| Compound | Symmetry | Theory | Result |
|---|---|---|---|
| SmPt2Ge2 | P4/nmm | DFT (r2SCAN) | n(Sm 5d) per atom summed over filled states 2.2; occupied Sm 5d band centre relative to EF -2.77 eV; n(Pt 5d) per atom summed over filled states 9.0; occupied Pt 5d band centre relative to EF -4.09 eV; n(Ge 4s) per atom summed over filled states 1.4; occupied Ge 4s band centre relative to EF -9.53 eV |
| C7H4Ag3O5P | P21/c | hybrid DFT (HSE06) | calculated minimum direct energy gap 3.17 eV; calculated energy gap including spin-orbit interaction 3.11 eV |